| crystal | space group | method | remark | energy relative to the composition-weighted average of BaSr3Zr2Ti2O12 and BaCa3Zr2Ti2O12 in their R3m forms [meV atom⁻¹] |
|---|---|---|---|---|
| BaSrCa2Zr2Ti2O12 | R3m | HSE06 | doubtful: it includes the strain energy of another functional's geometry | 2.779 |